r²SCAN gives the H interstitial in GaN (charge -1, atom: N with 4 Ga at 1.91 to 1.97 Å, 2.4 Å from the defect) a ground-state q_Bader(N) of -1.61 e and a change in N Bader charge relative to the perfect crystal of 0.00 e.
rev-vdW-DF2 predicts that the band of the antisymmetric W-O stretch of O bonded to three W (the lower in wavenumber of 2 such; 8 modes per cell) on W(110), with half a layer of O in threefold hollows (2×1) (1.1 nm² cell) (remark: not checked against measurements) has an integrated IR absorption intensity per cell, polarised along the surface normal of 4.3 km/mol.
r2SCAN+rVV10//rev-vdW-DF2 predicts that the splitting of surface-bound NbH into adsorbed niobium and hydrogen atoms on Si-terminated NbSi2(10-12) (remark: the same calculation in rev-vdW-DF2 missed its lab check; the surface itself rearranges) has an Ea from the adsorbed reactant of 0.40 eV.
BEEF-vdW on rescaled rev-vdW-DF2 geometries predicts that substitutional H at a site 2.2 Å below the Rh(111) surface (H sits at the side of the vacancy, whose formation is included) (remark: the same calculation in rev-vdW-DF2 missed its lab check on pure metals) has a substitution energy (H taken from gaseous ½ H2, Rh returned to solid Rh) of 1.54 eV and an impurity segregation energy, E(this site) − E(same site type 4.3 Å deep) of -0.44 eV.
r²SCAN predicts that a Si vacancy near the interface of Si4O5N2 on Si(001) (8.9 Å into the Si from interface 2, at a site bonded to 4 Si) (remark: one site in one model; a nearby site is lower; a lower state of another sort isn't counted; the defect moves or rebonds away from this site; a broken-symmetry spin state; the same calculation in HSE06 missed its lab check) has a U_eff = E(q+1) + E(q−1) − 2E(q) at q = -1 of 0.24 eV.
HSE06 on r2SCAN+rVV10 geometries predicts that a freestanding Hf0.5Zr0.5O2 membrane with (001) faces and 6 cation layers, derived from the polar oIII polymorph (Pca2_1) (polar axis c, Hf and Zr in alternate planes, 1×2 cell, with 2 × (OH⁻ added on the positive face and H⁺ added on the negative face) per 53 Å² cell) (remark: not checked against measurements) has a surface energy (mean of both faces, relative to the crystal and free H2O at 0 K) of 1.12 J/m^2, an E_form from bulk monoclinic P21/c and free molecular H2O at 0 K of 375.0 meV per cation and a bulk energy of the parent phase with respect to monoclinic P21/c bulk of 67.1 meV per cation.
r²SCAN predicts that the fcc Cu(111) / Al-terminated θ-CuAl2(110) junction (listed from the bottom up, matched at 4:1 surface cells, strained by up to 2.7%, each crystal's close-packed rows turned from the last one's by 28°) (remark: an idealized interface) has an interlayer spacing between the lower Cu and the upper CuAl2 of 1.95 angstrom, a shortest cross-interface Cu-Al distance, bottom Cu to top CuAl2 of 2.43 angstrom and a shortest Cu-Cu distance (between the lower Cu and the upper CuAl2) of 2.57 Å.
optB88-vdW//r2SCAN+rVV10 gives the reaction Ru(EtCp)(NC4H4) → C11H12NRu* + H* (by C-H scission; Ru(EtCp)(NC4H4) = (ethylcyclopentadienyl)(pyrrolyl)ruthenium) at a full inhibitor layer of (dimethylamino)trimethylsilane (bound by SiMe3(NMe2) → SiC5H14N* + ½ H2; 1.9 per nm²) on Ru (0001), bare (1.57 nm² cell) (remark: not checked against measurements; the inhibitors move aside, over an unknown barrier) a reaction energy before product desorption, relative to the separated reactants of -0.67 eV.
PBEsol on HSE06 geometries predicts that substitutional N on the O site in β-Ga2O3 [C2/m] (charge 0, spin 1/2, on the O site with 3 Ga at a mean 1.87 Å, about Cs symmetry, nucleus: Ga with 5 O at 1.95 to 2.11 Å and 1 N at 1.96 Å, 1.96 Å from the atom with the most spin) (remark: the isotropic part lacks core polarization) has a ⁶⁹Ga isotropic hyperfine coupling of -103 MHz and an axial hyperfine coupling constant b of ⁶⁹Ga (with A∥ = a + 2b) of 1.72 MHz.
r²SCAN predicts that B on Ga's site in zinc-blende GaAs [F-43m] (charge 0, Td symmetry, local vibrational mode: the only one, 3-fold degenerate) has a harmonic vibrational frequency of 491 cm-1, a vibrational wavenumber in the harmonic approximation using a cell with 64 sites and a single k point of 501 cm-1 and an ω_harm (defect B: ¹¹B → ¹⁰B) of 513 cm-1.
r²SCAN gives an In atom (neighbours O at 2.05, 2.09, 2.14 and 2.21 Å; nearest metal In at 3.06 Å; 2.27 Å from the defect) at an O vacancy (charge +1; the missing O was bonded to 2 In and 2 Zn; nearest metals Zn at 2.0 Å, In at 2.1 Å, In at 2.3 Å, Zn at 2.5 Å and In at 3.2 Å) in a-InGaZnO (In:Ga:Zn = 1:1:2) (remark: a learned potential made the glass; this form is never the stable one in HSE06) a s-orbital spin population in the atom's PAW sphere of 0.023 electrons, a p-electron spin moment of the atom within its PAW sphere of 0.010 electrons and a d-orbital spin population in the atom's PAW sphere of 0.004 electrons.
rev-vdW-DF2 gives the reaction Hf(N(CH3)2)3(NH2)* → Hf(N(CH3)2)3* + NH2* on Hf/N-terminated HfN(100) (remark: this method missed its lab check) an Ea from the adsorbed reactant of 1.23 eV.
r2SCAN + Landauer transport predicts that the antiphase boundary on (1 0 0) with displacement vector 1/3[0 0 1] in C11b MoSi2 (remark: this method missed its lab check on pure metals' clean boundaries; sensitive to the cell, as the crystal has few channels) has a resistance-area product of 9.82 fΩ m², a mean electron reflectivity of 51.6 % and a Landauer conductance per unit area of 0.05257 ×10¹⁵ S/m².
HSE06 ΔSCF on r2SCAN+rVV10 geometries gives a surface Si atom (bonded to 3 O, and to O of the adsorbate; 2.3 Å below the adsorbate-free surface's top heavy atom) beside reacted CO2 (turned into C2H3O2 (with CH3 from the slab, on Si)) on CH3-functionalized α-cristobalite SiO2(101) with 4.9 Si–CH3 sites/nm² (coverage 0.61 per nm²) (remark: its lab check passed, but had no case like this; other products may be lower) a Si 2p3/2 BE (vs. E_vac of the adsorbate-free surface, one-point calibration to experiment) of 107.86 eV and a ΔEB(Si 2p3/2) relative to the substrate line of 0.40 eV.
GGA-PBEsol predicts that perovskite BaZrO3 ((110) film at +2% biaxial strain, space group Ibam, pseudocubic axes a ≤ b) (remark: not checked against measurements) has a lattice constant a of 4.190 angstrom, a b of 4.190 angstrom, a lattice parameter c of 4.262 angstrom, a volume per formula unit of 74.76 Å3, an average bond angle at the anions bridging octahedra of 173.1 deg and a largest departure of a unit-cell angle from 90° of 2.0 deg.
ωB97M-V//ωB97X-D3(BJ) predicts that the gas-phase dissociation Si(nPr)Cl2⁺ → SiCl2 + nPr⁺ (rearranged) (remark: not checked against measurements) has a dissociation energy (T = 0 K) of 1.99 eV.